SrMg₂N₂(0001) covered by PtSn₂(111) / r2SCAN+rVV10 (remark: this method failed a lab check: work of separation) / ideal work of separation: 1.05 J/m^2
Y₀.₇In₀.₃O₁.₅ on a 4H-SiC substrate / r2SCAN with hybrid band edges (remark: a learned potential made the glass) / E_v(4H-SiC) - E_v(Y₀.₇In₀.₃O₁.₅): 2.08 eV
MoSTe/HfNBr van der Waals heterostructure / r2SCAN+rVV10 with HSE06 band edges (remark: this method failed a lab check: barrier for holes) / E_v(HfNBr) - E_v(MoSTe): -2.29 eV
P4/mmm FePt(100) on P42/mnm MoO2(100) / r2SCAN+rVV10 / closest atomic contact across the interface: 1.82 Å / Φ(FePt) − Φ(MoO₂): -2.36 eV
InSbS₃(001) covered by PtIn₂(111) / r2SCAN+rVV10 / closest atomic contact across the interface: 2.48 Å / interface dipole: -0.218 eV
P6322 BaAl2O4(0001) on Cmcm KCuO2(010) / r2SCAN+rVV10 with HSE06 band edges / E_v(BaAl₂O₄) - E_v(KCuO₂): 0.804 eV / E_c(BaAl₂O₄) - E_c(KCuO₂): 3.50 eV
HfMo₂(100)/BaSrTi₂O₆(100) [perovskite (110)] Schottky contact / r2SCAN+rVV10 with HSE06 band edges (remark: this method failed a lab check: a barrier's change between two metals on one substrate) / electron injection barrier: 0.0489 eV / hole injection barrier: 3.26 eV
NaO(101̄0) on top of SrO(100) / r2SCAN+rVV10 with HSE06 band edges / E_v(NaO) - E_v(SrO): 0.00914 eV / E_c(NaO) - E_c(SrO): -0.789 eV
Dy(101̄0)/Gd₂O₃(110) Schottky contact / r2SCAN+rVV10 with HSE06 band edges (remark: this method failed a lab check: a barrier's change between two metals on one substrate; 4f levels left out) / electron injection barrier: 0.923 eV / hole injection barrier: 4.47 eV
CdP₂(010) covered by ZrN(100) / r2SCAN+rVV10 / closest atomic contact across the interface: 2.67 Å / interface dipole: -1.16 eV
ZrO₁.₄₅N₀.₃₆ on a 4H-SiC substrate / r2SCAN with hybrid band edges (remark: a learned potential made the glass) / E_v(4H-SiC) - E_v(ZrO1.45N0.36): 1.13 eV
RuP₂(101) on top of tetragonal ZrO₂(001) / r2SCAN+rVV10 with HSE06 band edges / E_v(RuP₂) - E_v(ZrO₂): 3.90 eV / E_c(RuP₂) - E_c(ZrO₂): -0.745 eV